Simulation summary

Calculations on Li3Zr3Pd2PtGa3 (Imm2) with PBEsol yield a bulk elastic modulus of 131 GPa.
Calculations on PtAu4 (I4/m) (+1.5% (100) biaxial strain, out-of-plane dimension fixed) with EAM (force field) (remark: without LO-TO splitting) yield a highest Γ-point phonon frequency of 119 1/cm.
Calculations on HfTiGe2O8 (I-4) with r²SCAN+D3(BJ)-ATM yield a static relative permittivity of 22.4.
With r2SCAN, we obtain for MgCdZn3Te5 (Imm2) a lowest Γ-point phonon frequency excluding acoustic modes (imaginary reported as negative) of 32.63 1/cm, a lattice thermal conductivity (κ_xx + κ_yy + κ_zz)/3 at 300 K of 6.146 W/m·K and a κ_l,avg (300 K, no isotope scattering) of 6.326 W/m·K.
Calculations on Au2GeSTe2 (P3m1) with r2SCAN yield a crystal density of 9.334 g/cc, a ⟨d_NN⟩ of 2.785 angstrom, a lattice parameter a of 3.998 angstrom, a unit-cell edge length c of 9.687 angstrom and an average Au-site bond length (6 nearest neighbors) of 2.829 angstrom.
Calculations on HgCd4STe4 (R3m) (+1.6% (0001) biaxial strain, out-of-plane dimension fixed) with Stillinger-Weber (force field) yield a strain energy of 5.389 meV atom⁻¹ and a mean in-plane stress (negative in compression) of 1.641 GPa.
Calculations on fcc Ca (Fm-3m) (+3% uniaxial strain along [111]) with PBEsol yield a room-temperature resistivity of 9.8 micro-ohm cm. Experimentally, unstrained Ca (Fm-3m) has a resistivity of 3.43 μΩ cm (293 K).
With optPBE-vdW, we obtain for HfTe2 (P63mc) an average volume per atom of 32.6 Å3/atom.